DFT results

When LaAlO₃(0001) (R3̄c)/MgB₉N(0001) (R3̄m) is calculated with r²SCAN+rVV10, the ideal work of separation is 1.70 J/m^2, the smallest cross-interface atomic separation is 1.41 Å and the interface dipole Δ is -0.68 eV.
We ran r²SCAN+rVV10 on Li₂Te(111) (Fm3̄m)/Ge₂Sb₂Te₅(0001) (P3̄m1) and found that its ideal work of separation is 0.25 J/m^2, its smallest cross-interface atomic separation is 2.95 Å and its interface dipole Δ is -0.05 eV.